aminated monoclinic HfO2(001), with 3.8 bridging NH2 and 3.8 bridging OH per nm², C atom (in CHO2; bonded to H and 2 O) of reacted HCOOH (split into CHO2 (on Hf) and H (on N)), coverage 0.95 per nm² / PBEsol ΔSCF on r2SCAN+rVV10 geometries (remark: its lab check passed, but had no case like this; the surface is metastable, as it has a lower form; other products may be lower; less sure, as electrons probably drifted into a level that the hole pulls down) / core-level C 1s binding energy (from the vacuum level of the adsorbate-free surface, calibrated to one measured line) 293.28 eV
pristine p(2×2)-reconstructed Si(100) with buckled dimers, C atom (bonded to 3 H and C) of intact adsorbed EtNH2, adsorbate coverage of 0.85 per nm² / PBEsol ΔSCF on r2SCAN+rVV10 geometries / core-level C 1s binding energy (from the vacuum level of the adsorbate-free surface, calibrated to one measured line) 290.79 eV
SiO2(101) (α-cristobalite, 4.9 OCH3 nm⁻²), C atom (in C2H6In; bonded to 3 H and In; one of 2 alike) of reacted InMe3 (split into C2H6In (on O) and C2H6 (with CH3 from the slab, with no bond to the surface)), adsorbate coverage of 0.61 per nm² / PBEsol ΔSCF on r2SCAN+rVV10 geometries (remark: its lab check passed, but had no case like this; other products may be lower) / core-level C 1s binding energy (from the vacuum level of the adsorbate-free surface, calibrated to one measured line) 288.34 eV
hydroxylated (001) face of monoclinic-phase ZrO2 bearing 7.5 bridging OH groups per square nanometer, C atom (in C12H29N3Ta; bonded to 3 H and C; one of 7 alike) of the adsorbed product of the step O-H* + Ta(NtBu)(NEt2)3 → O-Ta(NtBu)(NEt2)2* + HNEt2, adsorbate coverage of 0.93 per nm² / r2SCAN ΔSCF on r2SCAN+rVV10 geometries (remark: its lab check passed, but had no case like this; the product may have lower forms) / core-level C 1s binding energy (from the vacuum level of the adsorbate-free surface, calibrated to one measured line) 289.40 eV